First-principles data

ClSbSe (space group #11) by PBEsol+D3 → theoretical E$_{g}$ 0.70 eV
ordered Mg$_{0.5}$Cd$_{0.25}$Hg$_{0.25}$Se(010) surface (space group #8), 8.6 Å film by HISS+SOC → theoretical E$_{g}$ 2.86 eV